Relaxed structures from a DFT study of Cl at the (21-31) twin boundary in hcp Ru

They can include metastable forms and reference structures, such as a clean host or a free molecule. Learned potentials proposed many of the starting structures, and made any amorphous part.

A periodic cell (ClRu167), relaxed in r2SCAN with the first 24 atoms held:
168
Lattice="8.6692 6.1701 0 -6.474 6.1701 0 0 0 24.8674" pbc="T T T"
Ru -2.416 6.273 0.571
Ru 2.632 6.273 0.571
Ru 7.68 6.273 0.571
Ru -1.919 2.56 0.914
Ru 3.129 2.56 0.914
Ru 1.702 8.73 0.914
Ru -0.534 4.715 1.592
Ru 4.514 4.715 1.592
Ru 3.087 10.885 1.592
Ru 0.551 2.303 1.689
Ru -0.875 8.473 1.689
Ru 4.173 8.473 1.689
Ru -2.361 2.955 23.524
Ru 2.687 2.955 23.524
Ru -3.431 5.287 23.465
Ru 1.617 5.287 23.465
Ru 6.665 5.287 23.465
Ru 1.261 9.125 23.524
Ru 0.234 3.251 24.295
Ru -1.192 9.421 24.295
Ru 3.856 9.421 24.295
Ru -5.105 6.892 24.648
Ru -0.057 6.892 24.648
Ru 4.99 6.892 24.648
Ru -3.016 4.41 2.397
Ru 2.032 4.409 2.398
Ru 0.606 10.58 2.401
Ru -4.115 6.79 2.508
Ru 0.934 6.791 2.508
Ru 5.981 6.791 2.51
Ru -0.157 0.359 3.258
Ru -1.584 6.529 3.255
Ru 3.464 6.528 3.257
Ru -1.244 2.753 3.473
Ru 3.807 2.753 3.475
Ru 2.379 8.923 3.475
Ru 1.279 2.457 4.155
Ru -0.146 8.63 4.158
Ru 4.9 8.629 4.157
Ru -4.86 4.863 4.251
Ru 0.188 4.863 4.252
Ru 5.237 4.864 4.254
Ru -2.338 4.572 4.983
Ru 2.714 4.574 4.987
Ru 1.287 10.743 4.99
Ru -3.401 6.968 5.128
Ru 1.647 6.97 5.133
Ru 6.695 6.969 5.133
Ru -0.878 6.677 5.847
Ru 0.55 0.506 5.852
Ru 4.171 6.679 5.852
Ru -0.527 2.929 6.013
Ru -1.953 9.099 6.015
Ru 3.095 9.1 6.019
Ru 2.003 2.616 6.724
Ru 0.577 8.791 6.729
Ru 5.625 8.787 6.729
Ru -4.129 5.035 6.875
Ru 0.923 5.032 6.866
Ru 5.972 5.037 6.874
Ru -1.602 4.748 7.613
Ru 3.45 4.75 7.622
Ru 2.018 10.919 7.625
Ru -2.659 7.147 7.746
Ru 2.393 7.144 7.749
Ru 7.44 7.141 7.754
Ru -5.189 6.849 8.471
Ru -0.133 6.843 8.456
Ru 4.909 6.849 8.469
Ru 0.199 3.087 8.579
Ru -1.229 9.263 8.597
Ru 3.815 9.265 8.595
Ru -2.304 2.796 9.272
Ru 2.736 2.801 9.276
Ru 1.32 8.953 9.3
Ru -3.439 5.18 9.512
Ru 1.627 5.177 9.515
Ru 6.667 5.178 9.522
Ru -0.907 4.89 10.172
Ru 4.134 4.906 10.247
Ru -0.525 1.115 10.348
Ru -1.973 7.288 10.283
Ru 3.09 7.284 10.342
Ru 2.701 11.068 10.26
Ru 0.571 7.048 10.995
Ru -4.468 7.056 11.033
Ru 5.64 7.065 11.026
Ru 0.936 3.242 11.082
Ru -0.489 9.411 11.092
Ru 4.579 9.403 11.089
Ru -1.619 2.934 11.857
Ru 3.392 2.926 11.857
Ru 1.969 9.082 11.869
Ru 2.327 5.445 12.138
Ru -2.735 5.406 12.178
Ru 7.319 5.446 12.204
Cl -0.731 6.464 12.866
Ru -5.471 6.079 12.997
Ru 4.633 6.098 13.006
Ru 4.117 9.782 13.349
Ru 0.572 3.526 13.399
Ru -0.939 9.831 13.359
Ru -0.905 1.435 14.033
Ru 2.72 7.629 14.04
Ru -1.977 3.834 14.129
Ru 3.07 3.911 14.119
Ru -2.364 7.697 14.07
Ru 1.648 10.047 14.121
Ru 5.208 7.943 14.85
Ru 1.583 1.752 14.854
Ru 0.185 7.965 14.91
Ru -3.78 5.539 14.961
Ru 1.263 5.512 14.96
Ru 6.307 5.557 14.971
Ru 3.768 5.827 15.715
Ru 2.352 11.984 15.708
Ru -1.292 5.808 15.765
Ru -0.189 3.423 15.932
Ru -1.625 9.594 15.918
Ru 3.439 9.593 15.919
Ru -2.708 3.711 16.616
Ru 2.331 3.732 16.598
Ru 0.906 9.857 16.594
Ru -3.06 7.497 16.722
Ru 2.015 7.481 16.724
Ru 7.056 7.479 16.706
Ru 0.904 1.604 17.446
Ru -0.513 7.768 17.45
Ru 4.529 7.77 17.44
Ru -4.504 5.38 17.579
Ru 0.551 5.375 17.592
Ru 5.6 5.375 17.586
Ru -1.975 5.667 18.292
Ru 3.074 5.668 18.305
Ru 1.648 11.836 18.302
Ru -0.894 3.243 18.471
Ru 4.152 3.248 18.469
Ru 2.722 9.417 18.461
Ru -3.428 3.559 19.179
Ru 1.621 3.556 19.178
Ru 0.194 9.728 19.181
Ru -3.771 7.308 19.327
Ru 1.278 7.31 19.332
Ru 6.325 7.307 19.327
Ru 0.178 1.421 20.079
Ru -1.249 7.593 20.079
Ru 3.801 7.593 20.076
Ru -5.242 5.2 20.204
Ru -0.195 5.198 20.203
Ru 4.855 5.201 20.206
Ru -2.71 5.493 20.922
Ru 2.34 5.493 20.921
Ru 7.388 5.494 20.919
Ru -1.622 3.079 21.04
Ru 3.427 3.077 21.04
Ru 2.002 9.248 21.038
Ru 0.878 3.371 21.724
Ru -0.548 9.542 21.723
Ru 4.5 9.544 21.722
Ru -4.46 7.163 21.976
Ru 0.587 7.162 21.977
Ru 5.635 7.164 21.973
Ru -0.502 1.278 22.701
Ru -1.928 7.447 22.704
Ru 3.12 7.448 22.703
Ru -0.889 5.062 22.802
Ru 4.158 5.062 22.802
Ru 2.732 11.232 22.801

A periodic cell (ClRu167), relaxed in r2SCAN with the first 24 atoms held:
168
Lattice="8.6692 6.1701 0 -6.474 6.1701 0 0 0 24.8674" pbc="T T T"
Ru -2.416 6.273 0.571
Ru 2.632 6.273 0.571
Ru 7.68 6.273 0.571
Ru -1.919 2.56 0.914
Ru 3.129 2.56 0.914
Ru 1.702 8.73 0.914
Ru -0.534 4.715 1.592
Ru 4.514 4.715 1.592
Ru 3.087 10.885 1.592
Ru 0.551 2.303 1.689
Ru -0.875 8.473 1.689
Ru 4.173 8.473 1.689
Ru -2.361 2.955 23.524
Ru 2.687 2.955 23.524
Ru -3.431 5.287 23.465
Ru 1.617 5.287 23.465
Ru 6.665 5.287 23.465
Ru 1.261 9.125 23.524
Ru 0.234 3.251 24.295
Ru -1.192 9.421 24.295
Ru 3.856 9.421 24.295
Ru -5.105 6.892 24.648
Ru -0.057 6.892 24.648
Ru 4.99 6.892 24.648
Ru -3.019 4.414 2.4
Ru 2.029 4.414 2.403
Ru 0.602 10.584 2.402
Ru -4.119 6.794 2.511
Ru 0.929 6.794 2.511
Ru 5.977 6.794 2.512
Ru -0.164 0.365 3.261
Ru -1.591 6.535 3.261
Ru 3.457 6.535 3.263
Ru -1.249 2.761 3.476
Ru 3.798 2.762 3.478
Ru 2.373 8.932 3.476
Ru 1.27 2.469 4.158
Ru -0.157 8.64 4.16
Ru 4.891 8.636 4.161
Ru -4.867 4.872 4.254
Ru 0.181 4.874 4.26
Ru 5.228 4.873 4.26
Ru -2.345 4.585 4.991
Ru 2.701 4.585 4.993
Ru 1.276 10.756 4.993
Ru -3.412 6.984 5.139
Ru 1.636 6.983 5.139
Ru 6.683 6.982 5.136
Ru 0.534 0.521 5.855
Ru -0.891 6.696 5.855
Ru 4.159 6.694 5.859
Ru -0.539 2.944 6.024
Ru -1.964 9.113 6.022
Ru 3.079 9.112 6.021
Ru 0.558 8.804 6.736
Ru 5.607 8.801 6.733
Ru 1.993 2.636 6.752
Ru -4.144 5.048 6.876
Ru 5.953 5.05 6.885
Ru 0.903 5.059 6.883
Ru -1.617 4.767 7.623
Ru 3.425 4.769 7.631
Ru 2.002 10.936 7.625
Ru -2.672 7.16 7.756
Ru 2.367 7.169 7.761
Ru 7.414 7.158 7.753
Ru 4.88 6.849 8.502
Ru -5.211 6.869 8.458
Ru -0.158 6.874 8.479
Ru 0.17 3.119 8.592
Ru -1.258 9.292 8.608
Ru 3.8 9.284 8.596
Ru -2.321 2.821 9.274
Ru 2.711 2.832 9.253
Ru 1.294 8.992 9.281
Ru -3.457 5.202 9.511
Ru 1.599 5.214 9.541
Ru 6.655 5.212 9.534
Ru 4.103 4.939 10.246
Ru -0.563 1.142 10.344
Ru -0.929 4.916 10.256
Ru -1.979 7.306 10.345
Ru 2.695 11.109 10.261
Ru 3.061 7.313 10.356
Ru -4.549 7.036 11.005
Ru 0.54 7.11 11.044
Ru 5.606 7.07 11.045
Ru 0.914 3.296 11.088
Ru 4.558 9.416 11.073
Ru -0.492 9.456 11.106
Ru -1.665 2.931 11.866
Ru 2 9.122 11.851
Ru -2.823 5.393 12.209
Ru 7.309 5.494 12.228
Ru 2.197 5.569 12.246
Cl -3.032 8.45 12.151
Ru -5.474 6.02 13.034
Ru -0.443 6.018 13.016
Ru 4.597 6.027 13.001
Ru 0.521 3.607 13.345
Ru 4.139 9.749 13.371
Ru -0.813 9.767 13.355
Ru -0.875 1.452 14.027
Ru 3.113 3.856 14.028
Ru 2.751 7.618 14.041
Ru -1.966 3.863 14.129
Ru 1.671 10.039 14.125
Ru -2.267 7.582 14.153
Ru 1.595 1.733 14.861
Ru 1.291 5.527 14.932
Ru 0.22 7.894 14.854
Ru 5.233 7.92 14.851
Ru -3.772 5.525 14.973
Ru 6.33 5.548 14.954
Ru -1.241 5.788 15.715
Ru 3.803 5.783 15.682
Ru 2.376 11.972 15.709
Ru -0.155 3.393 15.917
Ru -1.592 9.567 15.896
Ru 3.452 9.576 15.929
Ru -2.685 3.691 16.604
Ru 2.369 3.701 16.556
Ru 0.93 9.867 16.6
Ru -3.02 7.458 16.714
Ru 2.031 7.46 16.698
Ru 7.075 7.465 16.698
Ru 0.934 1.587 17.442
Ru 4.55 7.749 17.433
Ru -0.495 7.757 17.434
Ru -4.48 5.358 17.588
Ru 0.572 5.352 17.58
Ru 5.612 5.359 17.576
Ru -1.956 5.647 18.306
Ru 3.092 5.649 18.291
Ru 1.661 11.82 18.299
Ru -0.879 3.23 18.463
Ru 4.164 3.232 18.453
Ru 2.739 9.398 18.463
Ru -3.413 3.542 19.176
Ru 1.64 3.542 19.167
Ru 0.206 9.713 19.171
Ru -3.757 7.296 19.33
Ru 1.292 7.295 19.322
Ru 6.34 7.295 19.319
Ru 0.19 1.412 20.072
Ru -1.236 7.58 20.07
Ru 3.811 7.581 20.07
Ru -5.23 5.189 20.201
Ru -0.179 5.188 20.196
Ru 4.865 5.188 20.197
Ru -2.697 5.484 20.919
Ru 2.35 5.484 20.913
Ru 7.396 5.486 20.916
Ru -1.611 3.066 21.037
Ru 3.438 3.069 21.033
Ru 2.009 9.237 21.035
Ru 0.887 3.367 21.719
Ru -0.541 9.537 21.721
Ru 4.506 9.535 21.72
Ru -4.454 7.157 21.972
Ru 0.594 7.156 21.97
Ru 5.642 7.157 21.971
Ru -0.498 1.273 22.703
Ru -1.923 7.444 22.701
Ru 3.124 7.443 22.7
Ru -0.886 5.058 22.8
Ru 4.161 5.057 22.798
Ru 2.735 11.227 22.801

A periodic cell (ClRu167), relaxed in r2SCAN with the first 24 atoms held:
168
Lattice="8.6692 6.1701 0 -6.474 6.1701 0 0 0 24.8674" pbc="T T T"
Ru -2.416 6.273 0.571
Ru 2.632 6.273 0.571
Ru 7.68 6.273 0.571
Ru -1.919 2.56 0.914
Ru 3.129 2.56 0.914
Ru 1.702 8.73 0.914
Ru -0.534 4.715 1.592
Ru 4.514 4.715 1.592
Ru 3.087 10.885 1.592
Ru 0.551 2.303 1.689
Ru -0.875 8.473 1.689
Ru 4.173 8.473 1.689
Ru -2.361 2.955 23.524
Ru 2.687 2.955 23.524
Ru -3.431 5.287 23.465
Ru 1.617 5.287 23.465
Ru 6.665 5.287 23.465
Ru 1.261 9.125 23.524
Ru 0.234 3.251 24.295
Ru -1.192 9.421 24.295
Ru 3.856 9.421 24.295
Ru -5.105 6.892 24.648
Ru -0.057 6.892 24.648
Ru 4.99 6.892 24.648
Ru -3.015 4.415 2.405
Ru 2.032 4.415 2.404
Ru 0.606 10.585 2.403
Ru -4.114 6.796 2.515
Ru 0.933 6.796 2.512
Ru 5.982 6.796 2.514
Ru -0.157 0.366 3.266
Ru -1.584 6.536 3.264
Ru 3.464 6.536 3.264
Ru -1.24 2.764 3.482
Ru 3.807 2.764 3.478
Ru 2.381 8.935 3.478
Ru 1.28 2.472 4.164
Ru -0.147 8.64 4.161
Ru 4.901 8.641 4.16
Ru -4.857 4.876 4.264
Ru 0.189 4.876 4.264
Ru 5.237 4.874 4.261
Ru -2.336 4.588 4.998
Ru 2.712 4.587 4.994
Ru 1.287 10.757 4.996
Ru -3.402 6.986 5.144
Ru 1.645 6.983 5.14
Ru 6.697 6.984 5.144
Ru 0.549 0.529 5.864
Ru -0.881 6.696 5.861
Ru 4.17 6.693 5.859
Ru -0.525 2.947 6.028
Ru -1.957 9.116 6.024
Ru 3.096 9.117 6.021
Ru 1.996 2.638 6.748
Ru 0.575 8.805 6.734
Ru 5.63 8.809 6.739
Ru -4.127 5.062 6.885
Ru 0.918 5.058 6.883
Ru 5.968 5.053 6.882
Ru -1.601 4.771 7.636
Ru 3.441 4.768 7.63
Ru 2.023 10.944 7.629
Ru -2.658 7.17 7.77
Ru 2.392 7.164 7.757
Ru 7.445 7.169 7.767
Ru -5.19 6.882 8.498
Ru -0.141 6.872 8.483
Ru 4.918 6.878 8.467
Ru 0.202 3.128 8.648
Ru -1.233 9.286 8.598
Ru 3.821 9.295 8.593
Ru -2.298 2.827 9.278
Ru 2.725 2.832 9.311
Ru 1.327 8.996 9.274
Ru -3.434 5.213 9.539
Ru 1.618 5.211 9.543
Ru 6.676 5.214 9.524
Ru 4.148 4.934 10.235
Ru -0.922 4.927 10.278
Ru 3.103 7.312 10.328
Ru 2.71 11.094 10.266
Ru -0.538 1.142 10.386
Ru -1.956 7.298 10.364
Ru 0.586 7.083 11.027
Ru 5.628 7.072 11.036
Ru -4.469 7.105 11.055
Ru -0.467 9.424 11.078
Ru 4.572 9.415 11.077
Ru 0.935 3.309 11.169
Ru 3.469 2.962 11.826
Ru -1.671 2.955 11.886
Ru 1.993 9.101 11.851
Ru 2.324 5.552 12.13
Ru 7.303 5.424 12.192
Ru -2.845 5.462 12.22
Ru -5.496 6.006 13.005
Ru -0.523 6.105 12.993
Ru 4.658 6.069 13.021
Ru 4.112 9.736 13.359
Ru -0.892 9.753 13.357
Cl 0.94 3.416 13.485
Ru -1.008 1.346 14.003
Ru -2.318 7.619 14.013
Ru 2.726 7.594 14.006
Ru -1.991 3.852 14.073
Ru 3.143 3.899 14.104
Ru 1.651 10.012 14.128
Ru 0.157 7.918 14.842
Ru 1.584 1.665 14.861
Ru -3.792 5.51 14.947
Ru 1.252 5.549 14.948
Ru 5.176 7.913 14.87
Ru 6.323 5.535 14.97
Ru -1.274 5.776 15.676
Ru 3.796 5.795 15.706
Ru 2.348 11.968 15.689
Ru -0.203 3.385 15.913
Ru -1.612 9.563 15.921
Ru 3.432 9.573 15.932
Ru -2.716 3.691 16.588
Ru 2.336 3.691 16.576
Ru 0.912 9.849 16.609
Ru -3.041 7.45 16.692
Ru 1.997 7.434 16.66
Ru 7.052 7.46 16.694
Ru 0.913 1.573 17.441
Ru -0.518 7.743 17.43
Ru 4.524 7.746 17.442
Ru 0.542 5.346 17.562
Ru 5.599 5.348 17.584
Ru -4.497 5.35 17.575
Ru -1.978 5.648 18.292
Ru 3.071 5.644 18.291
Ru 1.645 11.813 18.295
Ru -0.889 3.228 18.427
Ru 4.151 3.224 18.454
Ru 2.722 9.398 18.466
Ru -3.421 3.539 19.167
Ru 1.624 3.537 19.165
Ru 0.193 9.706 19.173
Ru -3.769 7.294 19.323
Ru 1.281 7.291 19.314
Ru 6.325 7.291 19.32
Ru 0.178 1.411 20.066
Ru -1.247 7.578 20.067
Ru 3.798 7.577 20.071
Ru -5.24 5.186 20.196
Ru -0.193 5.183 20.19
Ru 4.855 5.186 20.197
Ru -2.707 5.482 20.912
Ru 2.34 5.481 20.912
Ru 7.388 5.482 20.916
Ru -1.619 3.067 21.032
Ru 3.427 3.065 21.032
Ru 2.001 9.233 21.033
Ru 0.879 3.363 21.717
Ru -0.548 9.534 21.72
Ru 4.501 9.534 21.718
Ru -4.459 7.155 21.967
Ru 0.588 7.154 21.966
Ru 5.637 7.156 21.968
Ru -0.501 1.273 22.7
Ru -1.927 7.442 22.7
Ru 3.12 7.443 22.701
Ru -0.889 5.056 22.793
Ru 4.158 5.057 22.798
Ru 2.733 11.226 22.797

A periodic cell (ClRu167), relaxed in r2SCAN with the first 24 atoms held:
168
Lattice="8.6692 6.1701 0 -6.474 6.1701 0 0 0 24.8674" pbc="T T T"
Ru -2.416 6.273 0.571
Ru 2.632 6.273 0.571
Ru 7.68 6.273 0.571
Ru -1.919 2.56 0.914
Ru 3.129 2.56 0.914
Ru 1.702 8.73 0.914
Ru -0.534 4.715 1.592
Ru 4.514 4.715 1.592
Ru 3.087 10.885 1.592
Ru 0.551 2.303 1.689
Ru -0.875 8.473 1.689
Ru 4.173 8.473 1.689
Ru -2.361 2.955 23.524
Ru 2.687 2.955 23.524
Ru -3.431 5.287 23.465
Ru 1.617 5.287 23.465
Ru 6.665 5.287 23.465
Ru 1.261 9.125 23.524
Ru 0.234 3.251 24.295
Ru -1.192 9.421 24.295
Ru 3.856 9.421 24.295
Ru -5.105 6.892 24.648
Ru -0.057 6.892 24.648
Ru 4.99 6.892 24.648
Ru -3.014 4.41 2.403
Ru 2.033 4.409 2.401
Ru 0.606 10.579 2.403
Ru -4.115 6.79 2.513
Ru 0.934 6.79 2.514
Ru 5.982 6.792 2.512
Ru -0.159 0.36 3.26
Ru -1.584 6.529 3.26
Ru 3.465 6.528 3.261
Ru -1.243 2.752 3.479
Ru 3.806 2.753 3.477
Ru 2.381 8.921 3.48
Ru 1.276 2.459 4.165
Ru -0.147 8.63 4.158
Ru 4.9 8.627 4.163
Ru -4.859 4.864 4.253
Ru 0.186 4.865 4.255
Ru 5.238 4.865 4.26
Ru -2.334 4.57 4.998
Ru 2.712 4.573 4.989
Ru 1.288 10.743 4.994
Ru -3.402 6.968 5.137
Ru 1.647 6.97 5.132
Ru 6.695 6.971 5.137
Ru 0.555 0.507 5.856
Ru -0.881 6.679 5.853
Ru 4.169 6.68 5.861
Ru -1.957 9.102 6.019
Ru 3.091 9.098 6.021
Ru -0.517 2.932 6.055
Ru 2.006 2.616 6.738
Ru 0.577 8.786 6.734
Ru 5.623 8.789 6.735
Ru -4.124 5.036 6.885
Ru 0.925 5.038 6.884
Ru 5.97 5.032 6.88
Ru 3.451 4.741 7.626
Ru -1.599 4.758 7.633
Ru 2.026 10.922 7.626
Ru -2.657 7.142 7.761
Ru 2.38 7.12 7.776
Ru 7.439 7.143 7.75
Ru 4.907 6.85 8.47
Ru -5.196 6.855 8.486
Ru -0.154 6.86 8.462
Ru 0.189 3.094 8.589
Ru -1.229 9.269 8.596
Ru 3.818 9.265 8.595
Ru -2.295 2.794 9.281
Ru 2.763 2.792 9.288
Ru 1.316 8.978 9.274
Ru -3.418 5.153 9.515
Ru 1.607 5.227 9.481
Ru 6.681 5.205 9.544
Ru 4.099 4.916 10.245
Ru -0.572 1.094 10.345
Ru -0.926 4.871 10.3
Ru -1.939 7.267 10.345
Ru 3.091 7.298 10.345
Ru 2.717 11.058 10.262
Ru -4.421 6.976 11.012
Ru 5.609 7.044 11.026
Ru 0.588 7.056 11.012
Ru -0.472 9.411 11.07
Ru 4.545 9.381 11.106
Cl 1.173 2.886 11.4
Ru 3.503 2.937 11.835
Ru -1.725 2.935 11.856
Ru 1.951 9.087 11.864
Ru 7.282 5.441 12.22
Ru -2.786 5.46 12.235
Ru 2.265 5.532 12.268
Ru -5.502 6.022 13.024
Ru -0.442 6.127 12.986
Ru 4.635 6.076 13.02
Ru 0.421 3.706 13.341
Ru -0.943 9.772 13.36
Ru 4.113 9.772 13.357
Ru -0.895 1.463 14.013
Ru 2.729 7.627 14.032
Ru -2.011 3.87 14.13
Ru 3.056 3.862 14.117
Ru -2.322 7.627 14.054
Ru 1.646 10.038 14.13
Ru 1.583 1.758 14.82
Ru 0.159 7.942 14.848
Ru 1.26 5.57 14.942
Ru 6.311 5.55 14.949
Ru 5.207 7.933 14.851
Ru -3.79 5.555 14.965
Ru -1.276 5.816 15.709
Ru 3.778 5.81 15.697
Ru 2.349 11.985 15.699
Ru -0.179 3.415 15.866
Ru -1.619 9.59 15.914
Ru 3.436 9.592 15.923
Ru -2.703 3.715 16.605
Ru 2.337 3.718 16.596
Ru 0.916 9.886 16.602
Ru -3.048 7.484 16.695
Ru 2.007 7.481 16.696
Ru 7.056 7.481 16.697
Ru 0.904 1.607 17.422
Ru -0.52 7.771 17.432
Ru 4.531 7.77 17.436
Ru -4.502 5.375 17.578
Ru 0.546 5.372 17.578
Ru 5.596 5.375 17.576
Ru -1.974 5.665 18.293
Ru 3.072 5.663 18.294
Ru 1.647 11.836 18.297
Ru -0.895 3.247 18.462
Ru 4.151 3.244 18.461
Ru 2.725 9.416 18.464
Ru -3.427 3.555 19.173
Ru 1.619 3.557 19.168
Ru 0.194 9.727 19.173
Ru -3.772 7.308 19.32
Ru 1.277 7.307 19.318
Ru 6.326 7.309 19.317
Ru 0.178 1.422 20.068
Ru -1.249 7.592 20.07
Ru 3.8 7.592 20.071
Ru -5.241 5.201 20.198
Ru -0.194 5.199 20.194
Ru 4.854 5.2 20.197
Ru -2.708 5.493 20.916
Ru 2.34 5.493 20.915
Ru 7.387 5.495 20.914
Ru -1.62 3.077 21.033
Ru 3.427 3.077 21.034
Ru 2 9.246 21.035
Ru 0.879 3.373 21.719
Ru -0.548 9.543 21.72
Ru 4.499 9.543 21.72
Ru -4.46 7.163 21.969
Ru 0.588 7.162 21.971
Ru 5.635 7.162 21.972
Ru -0.501 1.278 22.699
Ru -1.928 7.448 22.698
Ru 3.12 7.447 22.7
Ru -0.889 5.061 22.798
Ru 4.159 5.061 22.798
Ru 2.731 11.231 22.798

A periodic cell (ClRu167), relaxed in r2SCAN with the first 24 atoms held:
168
Lattice="8.6692 6.1701 0 -6.474 6.1701 0 0 0 24.8674" pbc="T T T"
Ru -2.416 6.273 0.571
Ru 2.632 6.273 0.571
Ru 7.68 6.273 0.571
Ru -1.919 2.56 0.914
Ru 3.129 2.56 0.914
Ru 1.702 8.73 0.914
Ru -0.534 4.715 1.592
Ru 4.514 4.715 1.592
Ru 3.087 10.885 1.592
Ru 0.551 2.303 1.689
Ru -0.875 8.473 1.689
Ru 4.173 8.473 1.689
Ru -2.361 2.955 23.524
Ru 2.687 2.955 23.524
Ru -3.431 5.287 23.465
Ru 1.617 5.287 23.465
Ru 6.665 5.287 23.465
Ru 1.261 9.125 23.524
Ru 0.234 3.251 24.295
Ru -1.192 9.421 24.295
Ru 3.856 9.421 24.295
Ru -5.105 6.892 24.648
Ru -0.057 6.892 24.648
Ru 4.99 6.892 24.648
Ru -3.017 4.409 2.399
Ru 2.031 4.409 2.397
Ru 0.604 10.579 2.399
Ru -4.118 6.79 2.51
Ru 0.93 6.789 2.509
Ru 5.978 6.79 2.51
Ru -0.162 0.357 3.256
Ru -1.589 6.529 3.254
Ru 3.46 6.527 3.253
Ru -1.245 2.752 3.476
Ru 3.8 2.751 3.471
Ru 2.376 8.922 3.474
Ru 1.272 2.458 4.158
Ru 0.18 4.861 4.247
Ru -0.153 8.627 4.155
Ru 4.896 8.628 4.156
Ru -4.864 4.862 4.252
Ru 5.23 4.86 4.252
Ru -2.342 4.57 4.989
Ru 2.702 4.569 4.984
Ru 1.282 10.743 4.986
Ru -3.407 6.966 5.131
Ru 1.638 6.967 5.123
Ru 6.688 6.968 5.133
Ru 0.54 0.507 5.849
Ru 4.162 6.676 5.846
Ru -0.884 6.673 5.855
Ru -0.534 2.928 6.018
Ru -1.964 9.094 6.01
Ru 3.088 9.097 6.01
Ru 1.996 2.61 6.73
Ru 0.567 8.783 6.719
Ru 5.616 8.787 6.729
Ru -4.136 5.035 6.871
Ru 0.912 5.034 6.888
Ru 5.962 5.031 6.87
Ru -1.616 4.744 7.627
Ru 3.442 4.742 7.606
Ru 2.013 10.912 7.627
Ru 2.377 7.137 7.737
Ru -2.673 7.134 7.751
Ru 7.429 7.137 7.755
Ru -5.202 6.842 8.471
Ru 4.907 6.842 8.452
Ru -0.163 6.861 8.461
Ru 0.182 3.08 8.597
Ru 3.804 9.248 8.594
Ru -1.244 9.262 8.581
Ru -2.316 2.791 9.28
Ru 2.729 2.796 9.28
Ru 1.298 8.97 9.265
Ru 1.58 5.171 9.438
Ru -3.446 5.17 9.516
Ru 6.655 5.181 9.514
Ru 4.137 4.847 10.193
Ru 2.688 11.068 10.249
Ru -0.917 4.87 10.255
Ru -1.967 7.257 10.336
Ru 3.075 7.301 10.264
Ru -0.545 1.122 10.365
Ru -4.481 7.043 11.014
Ru 5.607 7.048 11.013
Ru 0.955 3.238 11.122
Ru 0.521 7.015 11.086
Ru -0.507 9.38 11.069
Ru 4.542 9.393 11.089
Ru 3.429 2.865 11.843
Ru -1.692 2.916 11.867
Ru 1.945 9.134 11.868
Ru -2.812 5.445 12.205
Ru 7.292 5.449 12.215
Cl 2.568 6.244 12.312
Ru -5.484 6.08 13.01
Ru -0.491 6.082 13.03
Ru 4.771 6.017 13.108
Ru 0.505 3.586 13.345
Ru -0.878 9.743 13.352
Ru 4.126 9.795 13.358
Ru -0.886 1.48 14.043
Ru -1.966 3.886 14.126
Ru 3.107 3.906 14.072
Ru -2.32 7.642 14.055
Ru 2.753 7.706 14.133
Ru 1.663 10.072 14.147
Ru 1.599 1.77 14.842
Ru 0.165 7.922 14.863
Ru 5.249 7.943 14.88
Ru 1.238 5.543 15.003
Ru -3.779 5.558 14.955
Ru 6.356 5.552 15.019
Ru -1.281 5.82 15.726
Ru 3.784 5.814 15.708
Ru 2.376 11.999 15.721
Ru -0.174 3.43 15.926
Ru -1.606 9.596 15.91
Ru 3.456 9.601 15.935
Ru -2.695 3.718 16.608
Ru 2.358 3.716 16.588
Ru 0.92 9.886 16.616
Ru -3.036 7.49 16.71
Ru 2.018 7.486 16.722
Ru 7.073 7.486 16.72
Ru 0.922 1.609 17.443
Ru -0.507 7.776 17.447
Ru 4.542 7.773 17.446
Ru -4.482 5.386 17.594
Ru 0.565 5.379 17.577
Ru 5.605 5.374 17.591
Ru -1.961 5.672 18.308
Ru 3.084 5.669 18.31
Ru 1.661 11.837 18.308
Ru -0.887 3.25 18.467
Ru 4.159 3.251 18.464
Ru 2.737 9.419 18.473
Ru -3.417 3.559 19.18
Ru 1.631 3.562 19.171
Ru 0.202 9.728 19.182
Ru -3.761 7.313 19.329
Ru 1.284 7.311 19.335
Ru 6.334 7.31 19.329
Ru 0.186 1.424 20.076
Ru -1.243 7.594 20.076
Ru 3.805 7.593 20.078
Ru -5.233 5.203 20.207
Ru -0.186 5.202 20.205
Ru 4.861 5.202 20.209
Ru -2.701 5.496 20.923
Ru 2.346 5.496 20.921
Ru 7.395 5.496 20.921
Ru -1.614 3.079 21.039
Ru 3.432 3.079 21.039
Ru 2.007 9.249 21.042
Ru 0.882 3.374 21.724
Ru -0.545 9.544 21.726
Ru 4.505 9.545 21.724
Ru -4.457 7.164 21.975
Ru 0.591 7.162 21.974
Ru 5.639 7.163 21.974
Ru -0.499 1.279 22.702
Ru -1.925 7.447 22.706
Ru 3.123 7.447 22.706
Ru -0.888 5.061 22.804
Ru 4.16 5.062 22.803
Ru 2.734 11.233 22.803
